Computed values

With r2SCAN+rVV10//rev-vdW-DF2, we obtain for Ru(Me-amd)2(CO)2 adsorbed on Ru(10-15) precovered with 23.6 B per nm² (1.69 nm² cell, Me-amd: N,N'-dimethylacetamidinate) (remark: the same calculation in rev-vdW-DF2 missed its lab check on clean surfaces; the search may have missed a lower arrangement of the layer) an adsorption energy E_ads (negative = bound) of -3.63 eV.
Calculations on RhF6(ads) on F-precovered Rh(111) with an F areal density of 9.9 × 10^14 cm⁻² (in-plane cell area 1.01 nm²) with optB88-vdW//rev-vdW-DF2 (remark: the same calculation in rev-vdW-DF2 missed its lab check on clean surfaces) yield an adsorption energy E_ads (negative = bound) of -2.74 eV and an adsorption energy relative to that on the clean surface (positive = destabilized) of 1.57 eV.